DFT results

compound  space group  functional  volume [Å³ per atom]
FeAs4  C2/c, no. 15  DFT (PBEsol)  17.9